First-principles data

Crystal, Space group, Method, Remark, Energy relative to the composition-weighted average of ScIn3O6 and ScGa3O6 in their R3 forms [meV/atom]
rhombohedral ScInGa2O6, R3, rSCAN, doubtful: it includes the strain energy of another functional's geometry, 9.745
rhombohedral ScIn2GaO6, R3, r2SCAN, doubtful: it includes the strain energy of another functional's geometry, 17.87